DFT results

Sr₂Pd₂Zn₃ [C2/m] by DFT-r2SCAN => resistivity–mean free path product along the worst axis 22.4 ×10⁻¹⁶ Ω m²
TiMo₄Cr [C2/m] by DFT-r2SCAN => resistivity–mean free path product along the worst axis 11.7 ×10⁻¹⁶ Ω m²
Ba2Ca3Pd4 [P21/c] by DFT-r2SCAN => resistivity–mean free path product along the worst axis 52.1 ×10⁻¹⁶ Ω m²
IrTeSe [P3m1] by r2SCAN+rVV10 => resistivity–mean free path product along the worst axis 19.4 ×10⁻¹⁶ Ω m²
Ca₂B₅ [C2/c] by DFT-r2SCAN => resistivity–mean free path product along the worst axis 50.8 ×10⁻¹⁶ Ω m²
Ca₂FePt₄Ge₃ [P-4m2] by DFT-r2SCAN => resistivity–mean free path product along the worst axis 35.2 ×10⁻¹⁶ Ω m², spin polarization of the current 46 %
Pt₃Zn₈ [C2/m] by DFT-r2SCAN => resistivity–mean free path product along the worst axis 20.0 ×10⁻¹⁶ Ω m²
SrRh₂Si [P6₃/mmc] by DFT-r2SCAN => resistivity–mean free path product along the worst axis 32.9 ×10⁻¹⁶ Ω m²